According to DFT-HSE06, Zn2Ni4TiGe (space group P4/mmm, no. 123) (P4/mmm chemical order, 100% hetero-pairs) has a density of states within about 0.4 eV of the Fermi level of 0.423 states/eV per atom.

At the DD-RSH-CAM level, V2Se3SH2 (space group Pm, no. 6) shows a calculated band gap of 1.54 eV.

At the PET-OMat-S (machine-learned potential) level, ZnCo2Sc3 (space group P4/mmm, no. 123) (remark: not the ground state) shows an elastic constant C44 of 53.42 GPa, a Poisson's ratio (Hill average) of 0.292, a longitudinal speed of sound in a polycrystal of 5.440 km/s, a transverse speed of sound in a polycrystal of 2.946 km/s and an elastic Debye temperature of 385.1 K.

According to GLLB-SC, Zn2Cd2S3Se (space group P3m1, no. 156) has a mean electron effective mass of 0.16 electron masses.